{"compound": "substitutional Co on the Al site at the Σ3 (111)[1-10] symmetric tilt grain boundary of CsCl-type RuAl", "system": "solute coverage of one atom per 0.62 nm²", "method": "RPBE", "remark": "not checked against measurements", "E_seg at the most stable segregation site, relative to a substitutional site in bulk RuAl (negative if bound) [eV]": -0.21}